Computed values

According to PBE+D3(BJ), a nanosheet of ZrSSe (2L, parallel, top-layer Se over bottom-layer Zr) has a calculated minimum vertical band gap of 1.149 eV.